crystal	symmetry	system	method	remark	result	measured
Mg2Zn2STe3	Pmm2	uniaxially strained by +2% along [100]	OFR2	-	calculated VBM–CBM gap 1.44 eV	-
Sr3Bi2Se4Te2	R-3m	at the lattice parameters of Sr3Bi2S4Te2	r2SCAN+D3(BJ)	-	average nearest-neighbor distance 3.026 angstrom; average nearest-neighbor distance at the 6-coordinate Se site 3.049 angstrom	-
ZrTiSi	I4/mmm	(001) plane strained biaxially by +1.2%	r²SCAN	-	lattice parameter along the a axis 3.824 angstrom; length of lattice vector c 14.66 angstrom; D_calc 5.179 g/cm3; average nearest-neighbor distance 2.731 angstrom; shortest Zr–X distance (X in the first shell) 2.792 angstrom; largest Zr–ligand distance in the first coordination shell 2.822 angstrom	-
HfPbSe3Te	P3m1	-	HSE06+D3(BJ)	-	mean atomic volume 26.0 Å^3/atom	-
Ba3SrTaNbO9	P3m1	-	GGA-PBEsol	doubtful: the cell and its end members may not have kept one structure	ΔH_mix relative to Ba3SrTa2O9 (P-3m1) and Ba3SrNb2O9 (P-3m1) -0.138 meV atom⁻¹	-
LiAg3I4	I-42m	-	r2SCAN+D3(BJ)	-	CBM effective mass 0.26 m_0	-
BaSnS2	Pm	-	optB88-vdW	-	calculated smallest direct gap 0.913 eV	BaSnS2 (monoclinic, P21/c): band gap = 2.4 eV
Zr6GaGe	P-6m2	-	r²SCAN	-	heat of formation -0.37 eV atom⁻¹	-